Compound, System, Method, Remark, Result
"In-Ga-Zn oxide (amorphous, 2:1:3 metal atomic ratio)", "O atom (bonded to 2 In and 1 Zn; to 2 In and 2 Zn without the defect; 2.03 Å from the defect) at interstitial H (charge +1; as a hydroxyl; nearest metals Zn at 2.2 Å, Zn at 2.4 Å, Zn at 2.4 Å, Zn at 2.5 Å and Zn at 3.2 Å)", HSE06 on r²SCAN geometries, such values missed their lab check; a learned potential made the glass; includes a lasting rearrangement of the glass, quadrupole coupling C_Q of ¹⁷O 4.52 MHz
non-crystalline In-Zn oxide of metal composition In:Zn = 2:1, "O atom (bonded to 3 In and 1 Zn; 2.67 Å from the defect) at an O vacancy with one H 2.5 Å away (charge -1; as H on metal; the missing O was bonded to 4 In; the metals nearest to the vacant site are In at 1.6 Å, In at 1.9 Å, In at 2.4 Å, In at 2.6 Å and Zn at 3.6 Å)", LAK on r²SCAN geometries, "such values missed their lab check; a learned potential made the glass; it may ionize in a larger cell; metals trap two of the electrons, and in HSE06 such forms are almost never as stable as charge +1; the sign means little, as η is near 1", quadrupole coupling C_Q of ¹⁷O -1.55 MHz
non-crystalline In-Ga oxide of metal composition In:Ga = 2:1, "O atom (bonded to 4 In at 2.10 to 2.38 Å), pristine structure from quench run 7", HSE06 on r²SCAN geometries, such values missed their lab check; a learned potential made the glass, quadrupole coupling C_Q of ¹⁷O -3.18 MHz
"In-Ga-Zn oxide (amorphous, 4:1:1 metal atomic ratio)", "O atom (bonded to 2 In and 1 Ga; 2.72 Å from the defect) at interstitial H (charge -1; as H on metal; nearest metals Zn at 1.6 Å, In at 2.4 Å, Ga at 2.9 Å, In at 3.0 Å and In at 3.0 Å)", LAK on r²SCAN geometries, such values missed their lab check; a learned potential made the glass; usually not the lowest form at this charge, quadrupole coupling C_Q of ¹⁷O 2.91 MHz
a-Ga2O3, "O atom (bonded to 3 Ga; 2.93 Å from the defect) at an O vacancy with one H 3.0 Å away (charge -1; as H on metal; the missing O was bonded to 3 Ga; the metals nearest to the vacant site are Ga at 1.0 Å, Ga at 1.8 Å, Ga at 2.5 Å, Ga at 3.0 Å and Ga at 3.2 Å)", LAK on r²SCAN geometries, such values missed their lab check; a learned potential made the glass; metals trap two of the electrons; includes a lasting rearrangement of the glass, quadrupole coupling C_Q of ¹⁷O 3.91 MHz
amorphous In-Ga oxide (In:Ga = 1:5), "O atom (bonded to 1 In and 2 Ga; 3.57 Å from the defect) at an O vacancy (charge 0; the missing O was bonded to 1 In and 2 Ga; nearest metals Ga at 1.6 Å, Ga at 2.1 Å, In at 2.2 Å, Ga at 3.0 Å and Ga at 3.3 Å)", r2SCAN meta-GGA, such values missed their lab check; a learned potential made the glass, quadrupole coupling C_Q of ¹⁷O 5.29 MHz; field-gradient asymmetry η 0.74
non-crystalline In-Ga oxide of metal composition In:Ga = 3:1, "O atom (bonded to 3 In; 3.38 Å from the defect) at an O vacancy (charge 0; the missing O was bonded to 3 In and 1 Ga; nearest metals In at 1.8 Å, In at 2.0 Å, Ga at 2.1 Å, In at 2.7 Å and Ga at 3.7 Å)", HSE06 on r²SCAN geometries, such values missed their lab check; a learned potential made the glass; it may ionize in a larger cell, quadrupole coupling C_Q of ¹⁷O 4.76 MHz
"In-Ga-Zn oxide (amorphous, 1:3:6 metal atomic ratio)", "O atom (bonded to 1 Ga and 2 Zn; 3.95 Å from the defect) at an O vacancy (charge +2; the missing O was bonded to 1 Ga and 3 Zn; nearest metals Zn at 2.2 Å, Ga at 2.3 Å, Zn at 2.5 Å, Zn at 2.6 Å and Ga at 3.1 Å)", r2SCAN meta-GGA, such values missed their lab check; a learned potential made the glass; includes a lasting rearrangement of the glass, quadrupole coupling C_Q of ¹⁷O 5.16 MHz; field-gradient asymmetry η 0.54
"In-Ga-Zn oxide (amorphous, 10:1:1 metal atomic ratio)", "O atom (bonded to 3 In; 2.36 Å from the defect) at interstitial H (charge -1; as a hydroxyl; nearest metals In at 2.7 Å, In at 2.8 Å, Zn at 2.9 Å, In at 3.2 Å and In at 3.3 Å)", HSE06 on r²SCAN geometries, "such values missed their lab check; a learned potential made the glass; it may ionize in a larger cell; metals trap two of the electrons, and in HSE06 such forms are almost never as stable as charge +1", quadrupole coupling C_Q of ¹⁷O 4.23 MHz
"In-Ga-Zn oxide (amorphous, 5:1:6 metal atomic ratio)", "O atom (bonded to 2 In and 1 Zn; 3.76 Å from the defect) at an O vacancy (charge 0; the missing O was bonded to 3 In and 1 Zn; nearest metals Zn at 1.6 Å, In at 2.1 Å, In at 2.3 Å, In at 2.8 Å and In at 2.9 Å)", HSE06 on r²SCAN geometries, such values missed their lab check; a learned potential made the glass, quadrupole coupling C_Q of ¹⁷O 5.66 MHz
"In-Ga-Zn oxide (amorphous, 2:3:1 metal atomic ratio)", "O atom (bonded to 1 In and 2 Ga; 3.53 Å from the defect) at interstitial H (charge +1; as a hydroxyl; nearest metals Ga at 2.4 Å, Ga at 2.7 Å, Ga at 2.7 Å, Ga at 3.4 Å and In at 3.5 Å)", LAK on r²SCAN geometries, such values missed their lab check; a learned potential made the glass, quadrupole coupling C_Q of ¹⁷O 4.68 MHz
amorphous In-Zn oxide (In:Zn = 1:2), "O atom (bonded to 2 In and 2 Zn; to 2 In and 3 Zn without the defect; 2.66 Å from the defect) at an O vacancy holding one H (charge +1; as H on metal; the missing O was bonded to 1 In and 3 Zn; nearest metals Zn at 1.7 Å, Zn at 2.0 Å, Zn at 2.3 Å, In at 2.8 Å and In at 3.1 Å)", LAK on r²SCAN geometries, such values missed their lab check; a learned potential made the glass; includes a lasting rearrangement of the glass, quadrupole coupling C_Q of ¹⁷O 2.80 MHz